hexagonal Mg-Zr-Cu compound MgZrCu2 in P6_3/mmc was studied in r2SCAN, where its formation energy equals -0.1 eV per atom.
monoclinic Cs2PS4 in P2_1/m was studied in r2SCAN+rVV10, where its formation energy equals -0.9 eV per atom.
Within r2SCAN, CuPO4 in Pnma is found to have a formation energy of -1.6 eV per atom.
tetragonal Sr-Rh-Ga compound SrRhGa3 in I4mm was studied in r2SCAN, where its formation energy equals -0.6 eV per atom.
Within r2SCAN+rVV10, triclinic C14H28CdN2O12S2 in P-1 is found to have a formation energy of -0.6 eV per atom.
triclinic Mn7O48P12Ti in P1 was studied in r2SCAN+U, where its formation energy equals -2.1 eV per atom.
Within r2SCAN, Pd12Cu3Zn in P4/mmm is found to have a formation energy of -0.1 eV per atom.
orthorhombic Bi2Ge2Y5 in Cmce was studied in r2SCAN+rVV10, where its formation energy equals -1.1 eV per atom.
tetragonal zinc nickel manganese oxide (ZnNiMnO4) in P4_122 was studied in r2SCAN+U, where its formation energy equals -1.7 eV per atom.
Within r2SCAN+U, orthorhombic lanthanum chromium americium oxide (LaCr2AmO6) in Pmc2_1 is found to have a formation energy of -3.0 eV per atom.
Within r2SCAN, orthorhombic Sr-Rh-Zn compound SrRhZn2 in Cmcm is found to have a formation energy of -0.4 eV per atom.
tetragonal gallium hafnium selenide (GaHfSe) in P4/nmm was studied in r2SCAN, where its formation energy equals -1.0 eV per atom.